Relaxed structures from a DFT study of amorphous Ta72C18N10; melt-quenched

They can include metastable forms, forms that only their symmetry keeps from distorting, and reference structures, such as a clean host or a free molecule. Many lattices were held, and may come from another functional. Learned potentials proposed many of the starting structures, and made any amorphous part.

A cell of the glass (25 C, 14 N and 101 Ta atoms), relaxed in PBEsol with its volume free:
140
Lattice="12.686 0 0 0 12.686 0 0 0 12.686" pbc="T T T"
Ta 1.628 5.211 0.049
Ta 0.649 2.034 0.147
Ta 11.37 4.39 0.092
C 7.099 12.014 0.231
Ta 8.823 8.997 0.33
Ta 3.296 2.797 0.619
N 9.231 5.074 0.56
Ta 7.339 6.218 0.564
Ta 1.017 10.577 0.743
Ta 5.2 0.506 0.916
N 1.197 0.074 1.01
C 6.978 8.344 1.069
Ta 9.169 12.004 1.095
Ta 8.363 3.185 1.36
Ta 4.011 10.401 1.404
Ta 11.233 9.672 1.477
Ta 2.365 7.904 1.619
Ta 6.662 10.484 1.566
Ta 12.068 0.017 1.961
C 9.859 1.076 1.976
Ta 12.437 6.679 1.962
N 1.774 5.826 2.129
Ta 5.198 7.946 2.097
C 11.739 4.729 2.214
Ta 3.926 5.382 2.2
Ta 11.095 2.744 2.443
N 9.464 9.076 2.404
C 2.164 9.879 2.364
N 3.732 0.909 2.484
Ta 9.611 5.448 2.526
Ta 5.284 2.522 2.629
Ta 1.167 3.884 2.639
N 3.293 3.39 2.757
Ta 2.215 12.041 2.807
Ta 7.891 7.777 2.944
Ta 7.639 0.624 3.089
C 7.303 2.783 3.319
C 3.623 7.31 3.33
Ta 6.771 4.934 3.359
N 6.828 11.406 3.518
Ta 0.412 9.314 3.577
Ta 8.745 10.592 3.706
Ta 4.983 12.361 3.695
Ta 10.529 8.006 3.812
C 12.506 7.179 4.042
Ta 10.299 0.315 4.08
Ta 2.766 1.723 4.203
Ta 1.861 6.5 4.174
Ta 3.186 9.301 4.214
Ta 11.74 5.104 4.325
Ta 6.002 9.702 4.333
Ta 8.998 3.199 4.587
N 1.597 10.85 4.609
Ta 4.099 4.105 4.676
Ta 5.006 6.848 4.914
Ta 0.352 12.5 4.944
Ta 12.027 2.371 5.072
Ta 6.129 2.007 5.302
Ta 9.08 6.041 5.257
C 4.319 0.698 5.503
C 3.16 5.725 5.746
C 9.936 1.731 5.798
Ta 1.428 4.155 5.751
Ta 8.262 8.601 5.781
N 6.266 8.216 5.883
Ta 10.625 10.453 5.889
Ta 3.051 11.687 5.944
C 1.305 1.769 6.005
C 8.346 10.669 5.962
Ta 8.401 0.055 6.051
Ta 12.332 7.252 6.149
Ta 6.77 4.626 6.264
N 4.998 3.375 6.447
Ta 0.796 9.948 6.446
N 8.865 4.335 6.517
N 2.851 9.565 6.508
Ta 4.856 9.332 6.832
C 12.248 11.715 6.79
Ta 5.672 12.099 6.816
Ta 3.279 1.945 6.94
Ta 2.57 7.454 6.928
Ta 10.941 4.451 6.972
C 6.868 1.13 7.201
C 11.656 9.066 7.193
Ta 11.064 0.768 7.273
Ta 8.537 2.468 7.434
Ta 4.221 5.083 7.446
Ta 6.672 7.207 7.732
Ta 10 7.846 7.821
Ta 0.451 2.605 7.94
Ta 1.231 12.537 7.932
Ta 0.903 5.454 8.096
Ta 8.545 10.371 8.17
Ta 5.568 2.572 8.38
Ta 8.618 5.262 8.469
Ta 11.399 10.849 8.588
C 2.892 6.001 8.72
Ta 2.748 9.841 8.7
C 11.983 4.332 8.816
Ta 0.077 8.337 8.842
Ta 3.984 12.418 9.066
Ta 6.87 0.141 9.27
Ta 5.897 9.949 9.283
Ta 4.342 7.437 9.366
Ta 9.556 0.381 9.651
Ta 10.518 3.112 9.705
C 6.367 7.841 9.803
Ta 11.136 6.124 9.899
Ta 2.386 1.867 9.97
C 9.753 10.968 9.955
C 1.783 12.513 10.049
Ta 7.623 2.885 10.074
Ta 12.329 0.853 10.206
N 4.018 10.663 10.171
Ta 3.598 4.434 10.294
Ta 6.313 5.611 10.273
Ta 1.805 6.747 10.341
Ta 8.384 7.552 10.326
C 1.491 8.907 10.263
C 5.588 3.557 10.382
Ta 0.503 3.92 10.528
Ta 10.549 9.022 10.632
Ta 0.637 10.797 10.569
Ta 4.986 1.597 11.03
Ta 7.998 10.821 11.136
Ta 8.855 4.814 11.262
N 11.816 2.653 11.406
Ta 3.161 9.235 11.567
Ta 5.309 11.421 11.646
C 2.144 3.342 11.678
Ta 6.029 8.491 11.849
Ta 10.941 11.473 11.816
Ta 7.612 1.047 11.978
Ta 0.205 8.212 12.095
Ta 2.549 12.523 12.093
Ta 4.212 6.411 12.29
C 2.216 7.299 12.308
Ta 10.403 1.561 12.533
Ta 5.882 3.791 12.591
Ta 10.289 6.948 12.662

A cell of the glass (25 C, 14 N and 101 Ta atoms), relaxed in PBEsol with its volume free:
140
Lattice="12.663 0 0 0 12.663 0 0 0 12.663" pbc="T T T"
Ta 7.005 6.2 0.046
Ta 12.035 7.037 0.148
Ta 4.104 5.583 0.291
C 2.387 10.132 0.4
Ta 9.249 12.057 0.418
Ta 4.935 0.219 0.505
N 12.308 3.67 0.619
C 5.458 10.786 0.589
Ta 2.652 7.954 0.785
Ta 11.182 9.699 0.852
C 2.795 3.969 1.07
N 0.424 8.504 1.053
Ta 5.978 8.692 1.053
Ta 9.257 7.073 1.295
Ta 7.47 1.366 1.438
Ta 10.809 2.322 1.416
Ta 8.51 4.102 1.426
Ta 12.064 12.592 1.374
C 6.463 3.303 1.876
Ta 1.07 2.933 1.977
Ta 1.07 10.307 1.963
Ta 3.792 10.593 1.97
Ta 2.356 0.511 2.094
C 10.456 11.379 2.135
Ta 4.332 2.775 2.22
Ta 11.39 5.134 2.258
Ta 6.781 11.355 2.267
N 8.988 2.316 2.54
Ta 5.908 5.356 2.474
Ta 9.026 9.883 2.678
Ta 2.78 5.113 2.867
Ta 0.728 7.147 2.857
N 5.39 9.454 2.971
C 11.876 3.14 3.14
Ta 4.152 7.684 3.101
C 0.674 12.145 3.076
N 8.657 7.882 3.174
Ta 9.485 0.283 3.281
C 7.323 0.549 3.684
Ta 10.666 7.751 3.653
Ta 7.132 2.814 3.798
Ta 8.375 5.866 3.766
Ta 11.732 10.872 3.815
Ta 12.387 1.209 4.028
Ta 9.963 3.278 4.117
C 11.935 6.1 4.104
Ta 6.911 8.567 4.097
Ta 2.05 9.014 4.294
Ta 5.31 0.621 4.46
Ta 2.489 1.981 4.521
C 12.435 8.917 4.491
Ta 0.344 4.324 4.562
Ta 4.819 10.567 4.603
Ta 2.201 11.78 4.595
Ta 4.569 3.683 4.941
N 2.453 4.093 4.905
N 10.386 1.509 5.084
Ta 7.807 11.451 5.067
Ta 5.564 6.212 5.239
Ta 2.665 6.139 5.351
Ta 10.43 5.527 5.682
C 8.346 9.46 5.726
Ta 0.058 7.214 5.777
Ta 8.355 1.566 5.937
C 6.264 2.486 5.893
Ta 10.595 9.2 5.945
N 5.885 11.837 6.035
Ta 10.763 12.332 6.029
Ta 7.644 4.413 6.061
C 5.952 8.025 6.095
Ta 0.563 10.202 6.306
N 1.745 8.265 6.399
Ta 3.824 8.711 6.358
Ta 8.077 7.503 6.516
Ta 11.535 2.595 6.667
Ta 0.995 0.613 6.799
Ta 6.396 9.905 6.859
N 2.046 11.485 6.94
C 8.633 12.343 6.85
Ta 1.95 3.521 6.951
Ta 4.46 1.833 7.119
Ta 4.03 11.854 7.177
N 9.063 5.662 7.251
Ta 4.685 4.647 7.61
Ta 12.589 5.271 7.68
Ta 8.951 10.41 7.703
Ta 2.392 6.701 7.831
Ta 5.356 7.359 8.092
Ta 7.088 2.74 8.237
Ta 10.487 7.13 8.203
Ta 6.757 12.391 8.239
C 3.362 3.098 8.448
Ta 0.392 8.538 8.441
Ta 11.505 10.952 8.356
Ta 9.388 0.929 8.476
N 3.405 8.499 8.498
Ta 9.769 4.082 8.638
Ta 7.454 5.701 8.614
N 10.981 2.397 8.657
Ta 12.179 0.795 9.07
C 3.928 6.008 9.1
Ta 4.736 9.893 9.137
Ta 1.671 11.33 9.209
Ta 2.183 1.604 9.509
Ta 7.758 8.697 9.451
C 11.13 5.375 9.635
Ta 12.464 3.52 9.707
C 8.605 2.42 9.806
Ta 4.947 2.701 9.834
Ta 2.546 4.537 9.809
C 0.023 10.079 9.921
Ta 4.424 12.602 10.161
Ta 0.165 6.49 10.275
Ta 9.054 11.474 10.288
Ta 3.02 7.543 10.39
Ta 5.35 5.346 10.473
Ta 10.858 9.018 10.516
C 0.919 0.194 10.571
C 7.294 6.443 10.586
Ta 9.489 6.599 10.839
Ta 7.244 1.094 10.942
N 1.513 3.143 10.993
Ta 7.981 4.06 10.966
Ta 5.732 8.06 11.088
Ta 6.52 10.941 11.33
Ta 11.92 11.658 11.269
Ta 10.091 1.644 11.374
C 5.116 1.517 11.545
Ta 0.983 9.274 11.627
Ta 3.983 10.126 11.771
Ta 10.906 4.413 11.935
C 10.129 10.571 11.853
Ta 0.253 1.778 11.962
Ta 3.17 2.421 12.21
Ta 2.117 12.142 12.202
C 10.231 8.024 12.345
Ta 8.447 9.25 12.313
Ta 5.901 3.3 12.531
Ta 1.219 4.816 12.459
C 9.04 5.316 12.483

A cell of the glass (25 C, 14 N and 101 Ta atoms), relaxed in PBEsol with its volume free:
140
Lattice="12.668 0 0 0 12.668 0 0 0 12.668" pbc="T T T"
Ta 7.003 6.168 0.092
Ta 12.035 7.042 0.142
Ta 4.098 5.602 0.318
C 2.384 10.137 0.398
Ta 9.252 12.055 0.409
Ta 4.917 0.215 0.503
N 12.305 3.674 0.607
C 5.446 10.787 0.596
Ta 2.628 7.959 0.818
Ta 11.183 9.696 0.857
Ta 5.972 8.703 1.027
C 2.796 3.978 1.073
N 0.411 8.51 1.053
Ta 9.268 7.076 1.288
Ta 7.466 1.362 1.436
Ta 10.809 2.324 1.408
Ta 8.504 4.1 1.431
Ta 12.057 12.597 1.372
C 6.451 3.305 1.887
Ta 1.063 2.944 1.974
Ta 1.059 10.316 1.961
Ta 3.779 10.592 1.971
Ta 2.339 0.518 2.088
C 10.45 11.378 2.13
Ta 4.324 2.777 2.23
Ta 11.386 5.136 2.248
Ta 6.772 11.356 2.266
N 8.984 2.315 2.534
Ta 5.895 5.362 2.512
Ta 9.02 9.883 2.675
Ta 2.779 5.111 2.88
Ta 0.722 7.138 2.857
N 5.39 9.444 2.95
C 11.872 3.149 3.132
Ta 4.149 7.682 3.107
C 0.661 12.15 3.076
N 8.66 7.878 3.158
Ta 9.481 0.282 3.267
C 7.327 0.563 3.697
Ta 10.669 7.751 3.65
Ta 7.132 2.827 3.8
Ta 8.38 5.867 3.771
Ta 11.723 10.881 3.817
Ta 12.391 1.219 4.016
Ta 9.962 3.277 4.116
C 11.93 6.098 4.101
Ta 6.912 8.558 4.083
Ta 2.057 9.012 4.291
Ta 5.318 0.631 4.494
Ta 2.488 1.986 4.525
C 12.455 8.922 4.466
Ta 0.341 4.328 4.562
Ta 4.806 10.555 4.583
Ta 2.193 11.796 4.589
N 2.454 4.096 4.914
Ta 4.575 3.683 4.962
Ta 7.81 11.45 5.046
N 10.383 1.513 5.076
Ta 5.564 6.215 5.271
Ta 2.664 6.142 5.361
Ta 10.434 5.534 5.692
C 8.349 9.456 5.693
Ta 0.057 7.217 5.772
Ta 8.331 1.531 5.911
C 6.278 2.477 5.912
Ta 10.629 9.186 5.934
N 5.868 11.821 5.981
Ta 10.792 12.359 6.032
Ta 7.662 4.419 6.079
C 5.946 8.039 6.092
Ta 0.587 10.208 6.299
N 1.738 8.272 6.41
Ta 3.82 8.719 6.373
Ta 8.079 7.504 6.502
Ta 11.536 2.604 6.665
Ta 0.985 0.618 6.801
Ta 6.387 9.921 6.833
C 8.629 12.343 6.829
N 2.063 11.505 6.933
Ta 1.955 3.526 6.959
Ta 4.472 1.853 7.135
Ta 4.043 11.877 7.162
N 9.062 5.679 7.265
Ta 4.697 4.661 7.63
Ta 8.984 10.432 7.636
Ta 12.595 5.27 7.677
Ta 2.399 6.706 7.842
Ta 5.377 7.39 8.115
Ta 7.096 2.763 8.234
Ta 10.49 7.136 8.208
Ta 11.541 10.945 8.35
Ta 0.414 8.538 8.439
Ta 9.368 0.938 8.459
C 3.363 3.107 8.461
N 3.412 8.508 8.508
Ta 6.795 12.168 8.533
N 10.97 2.397 8.648
Ta 9.761 4.092 8.645
Ta 7.462 5.751 8.645
Ta 12.161 0.785 9.074
C 3.937 6.023 9.103
Ta 4.739 9.935 9.149
Ta 1.678 11.342 9.204
Ta 7.696 9.003 9.397
Ta 2.176 1.614 9.513
C 11.128 5.375 9.646
Ta 12.461 3.516 9.695
C 8.611 2.415 9.803
Ta 4.949 2.703 9.842
Ta 2.544 4.551 9.815
C 0.043 10.074 9.921
Ta 4.42 12.609 10.178
Ta 0.166 6.493 10.273
Ta 9.112 11.476 10.28
Ta 3.075 7.568 10.403
Ta 5.322 5.333 10.501
Ta 10.882 9.009 10.514
C 0.921 0.198 10.568
C 7.286 6.234 10.665
Ta 9.448 6.604 10.832
Ta 7.239 1.095 10.921
N 1.506 3.149 10.992
Ta 7.985 4.036 10.993
Ta 5.908 8.057 11.035
Ta 11.951 11.647 11.277
Ta 10.104 1.628 11.364
Ta 6.537 10.983 11.357
C 5.111 1.519 11.554
Ta 0.997 9.263 11.628
Ta 3.996 10.088 11.788
Ta 10.903 4.417 11.921
C 10.154 10.569 11.856
Ta 0.255 1.777 11.961
Ta 3.163 2.436 12.219
Ta 2.115 12.134 12.208
C 10.234 8.023 12.333
Ta 8.465 9.252 12.292
Ta 5.893 3.289 12.55
Ta 1.213 4.823 12.466
C 9.054 5.321 12.498

A cell of the glass (25 C, 14 N and 101 Ta atoms), relaxed in PBEsol with its volume free:
140
Lattice="12.6928 0 0 0 12.6928 0 0 0 12.6928" pbc="T T T"
Ta 1.555 5.619 0.055
Ta 7.483 10.048 0.094
Ta 7.021 6.622 0.217
Ta 7.886 0.262 0.257
Ta 8.402 3.986 0.331
Ta 12.347 7.844 0.294
N 12.373 2.065 0.395
Ta 10.366 1.906 0.543
C 5.439 5.051 0.56
Ta 1.391 2.831 0.93
N 3.03 12.303 0.907
N 0.892 9.391 1.096
Ta 5.18 11.874 1.133
Ta 11.398 4.954 1.305
Ta 9.464 8.68 1.333
C 8.928 11.073 1.322
Ta 4.112 6.676 1.383
Ta 3.831 3.852 1.54
Ta 12.486 0.311 1.747
C 0.261 6.395 1.691
Ta 5.847 1.891 1.84
Ta 4.622 9.34 1.758
Ta 2.142 10.844 2.142
Ta 11.845 9.954 2.226
Ta 8.88 5.905 2.447
Ta 3.102 1.073 2.502
Ta 6.371 4.695 2.502
Ta 6.749 7.832 2.546
Ta 1.606 7.931 2.466
C 10.902 1.553 2.737
Ta 7.382 10.7 2.71
Ta 9.803 12.368 2.732
Ta 9.027 2.778 2.785
Ta 1.667 5.201 2.866
C 2.001 3.068 2.964
Ta 11.389 7.179 3.12
Ta 12.223 3.188 3.28
N 6.927 2.776 3.417
Ta 4.738 11.805 3.79
Ta 7.39 0.632 3.877
Ta 4.233 6.34 3.998
Ta 9.217 8.839 4.172
Ta 3.373 9.044 4.223
Ta 1.048 1.261 4.32
C 9.592 6.691 4.318
Ta 12.213 11.621 4.329
C 2.131 7.03 4.428
Ta 5.172 2.157 4.577
C 6.738 11.341 4.594
C 3.279 1.022 4.708
Ta 10.308 4.695 4.821
Ta 6.156 9.25 4.76
Ta 0.503 8.92 4.918
Ta 10.404 1.493 5.039
Ta 2.694 3.522 4.96
Ta 7.453 6.443 4.959
Ta 7.709 3.615 5.148
Ta 0.272 5.961 5.122
Ta 2.342 11.68 5.303
Ta 8.823 11.347 5.492
N 2.274 9.626 5.856
C 10.824 12.246 5.982
Ta 0.031 3.021 6.124
Ta 10.418 7.231 6.208
Ta 5.022 5.217 6.31
C 9.526 9.314 6.327
Ta 5.658 11.857 6.348
C 1.387 4.744 6.418
Ta 7.855 1.155 6.493
Ta 2.549 6.579 6.577
Ta 11.355 10.277 6.634
N 6.123 9.683 6.741
Ta 2.903 1.313 6.898
C 10.18 5.234 6.888
N 6.362 6.724 6.857
Ta 4.086 9.323 6.875
Ta 12.681 0.215 7.014
Ta 7.722 8.308 7.124
Ta 5.641 2.63 7.181
N 7.775 3.134 7.25
Ta 9.931 3.21 7.357
C 1.988 12.181 7.511
Ta 1.372 10.203 7.632
C 4.808 0.665 7.749
Ta 7.563 5.169 7.68
Ta 0.132 7.68 7.768
Ta 10.028 0.282 7.903
Ta 2.513 3.914 8.016
Ta 12.405 5.029 7.992
N 3.778 5.667 8.065
C 12.196 9.587 8.526
Ta 3.863 11.64 8.602
Ta 6.773 0.061 8.676
Ta 10.161 8.873 8.672
N 8.229 9.526 8.738
Ta 9.831 6.022 8.845
Ta 5.309 7.067 8.812
Ta 6.141 9.956 8.801
Ta 0.121 2.459 9.044
C 2.231 2.062 9.078
N 9.678 2.095 9.064
C 12.045 0.512 9.203
Ta 7.448 2.544 9.311
Ta 4.982 4.352 9.291
Ta 3.249 8.987 9.444
Ta 1.633 0.065 9.645
Ta 4.304 1.701 9.586
Ta 2.297 6.313 9.684
Ta 11.549 11.253 9.743
C 0.936 4.547 9.772
Ta 8.616 10.987 10.204
C 10.058 7.538 10.319
Ta 0.571 8.986 10.285
Ta 9.848 3.708 10.388
Ta 7.339 5.286 10.447
Ta 12.119 6.344 10.439
Ta 7.877 8.104 10.357
C 3.694 12.606 10.576
N 7.755 0.291 10.705
Ta 9.74 0.827 10.66
C 6.756 10.018 10.849
C 6.086 7.02 10.904
Ta 2.568 3.48 10.973
Ta 5.824 12.023 11.091
N 7.738 3.309 11.213
Ta 12.495 0.805 11.449
C 1.081 7.21 11.416
Ta 12.348 3.662 11.511
Ta 4.416 5.817 11.539
Ta 5.145 8.861 11.53
Ta 10.467 9.174 11.52
Ta 5.743 3.207 11.922
Ta 3.06 11.084 11.863
Ta 9.754 6.307 12.046
Ta 0.374 10.838 12.284
Ta 3.65 1.191 12.381
N 10.411 4.034 12.394
Ta 2.482 8.464 12.444
C 5.799 0.954 12.598
Ta 10.478 11.642 12.663
